Computed values

crystal  symmetry  system  method  result
MgYInCu  F4̄3m  in the unit cell of MgYAgCu  DFT-r2SCAN  density of states within about 0.2 eV of the Fermi level 0.312 states/eV per atom; mean Fermi velocity 8.215 10⁵ m/s; Drude plasma energy (mean over directions) 5.436 eV; resistivity times mean free path, ρλ (mean over directions) 14.38 10⁻¹⁶ Ω m²
LaMgNi₂Ga₂  P3̄m1  under 9 GPa pressure  MS-PBEl  volume 16 Å³/atom
VWGe₂Si₂  C2/m  in the unit cell of TaWGe₂Si₂  r2SCAN+D3(BJ)+SOC  density of states within about 0.2 eV of the Fermi level 0.350 states/eV per atom
MoPd₄  I4/m  -  r2SCAN-L  density of states within about 0.2 eV of the Fermi level 0.848 states/eV per atom